Calculated properties

formula, space group, functional, result
La3BeAlS7, P63, r2SCAN, La RMS displacement per axis at 0 K 0.038 Å; Be RMS displacement per axis at 0 K 0.070 Å; Al RMS displacement per axis at 0 K 0.053 Å; S RMS displacement per axis at 0 K 0.052 Å
Ba3ZnRu2O9, P-3m1, r2SCAN, Ba RMS displacement per axis at 0 K 0.034 Å; Zn RMS displacement per axis at 0 K 0.042 Å; Ru RMS displacement per axis at 0 K 0.029 Å; O RMS displacement per axis at 0 K 0.058 Å